Calculated properties

r²SCAN gives Au5Zn2 [C2/c] an imaginary part of the interband dielectric function at 0.5 eV of 107, an imaginary part of the interband dielectric function at 0.75 eV of 72, an imaginary part of the interband dielectric function at 1 eV of 50, an imaginary part of the interband dielectric function at 1.25 eV of 33, an imaginary part of the interband dielectric function at 1.5 eV of 19 and an imaginary part of the interband dielectric function at 2 eV of 7.0.
r²SCAN gives BaSrCa2Pd [P4/mmm] an imaginary part of the interband dielectric function at 3 eV of 4.3 and an imaginary part of the interband dielectric function at 5 eV of 2.3.